DFT results

Crystal & Space group & Case & Functional & Remark & Result \\
\hline
InGaNSb & #31 & - & SCAN+rVV10 & - & calculated band gap E$_g$ 0.00 eV \\
ordered Mg$_{0.2}$Hg$_{0.4}$Zn$_{0.4}$S & #119 & - & GGA-PBEsol & - & bulk modulus K 66 GPa \\
Mg$_9$InSi$_2$ & #123 & - & GGA-PBEsol & without LO-TO splitting & highest optical phonon frequency at Γ 285 cm-1 \\
Ca$_2$GaNbO$_6$ & #87 & - & r²SCAN & - & calculated band gap E$_g$ 4.17 eV \\
NbIrCo2 & P4/mmm & +0.8% biaxial strain in the (110) plane & LDA & - & density of states within about 0.2 eV of the Fermi energy 0.852 states/eV per atom; mean Fermi speed 3.186 10⁵ m/s; strain energy 2.823 meV/atom; mean in-plane normal stress in the tension-positive convention 4.626 GPa \\
ordered Mg$_{0.4}$Cd$_{0.6}$Se$_{0.4}$Te$_{0.6}$ & #44 & - & rev-vdW-DF2 & - & calculated band gap E$_g$ 0.94 eV \\
BaCuAs & #194 & - & GGA-PBEsol & - & density of states within about 0.2 eV of the Fermi energy 0.130 states/eV per atom; G$_{VRH}$ 36.69 GPa; Hill Young's modulus E$_H$ 91.33 GPa; elastic stiffness constant C$_{11}$ 118.3 GPa; elastic stiffness constant C$_{12}$ 32.29 GPa; elastic stiffness constant C$_{13}$ 37.95 GPa \\
CuAl$_7$ & #65 & - & HSE06 & - & density of states within about 0.2 eV of the Fermi energy 0.291 states/eV per atom \\
SnMoS$_3$Te & #156 & - & rev-vdW-DF2 & doubtful & density of states within about 0.2 eV of the Fermi energy 0.347 states/eV per atom \\
PtGe & #44 & - & r²SCAN & - & density of states within about 0.4 eV of the Fermi energy 0.418 states/eV per atom; highest zone-center phonon frequency of the computed cell 271.1 cm-1 \\
Zr$_2$Fe$_2$Al & #71 & uniaxial strain ∥ [100]: -1.5% & HSE06 & - & calculated band gap E$_g$ 0.00 eV \\
TaNiGa & #189 & - & GGA-PBEsol & - & softest optical mode frequency at q = 0 (negative if unstable) 75.40 cm-1 \\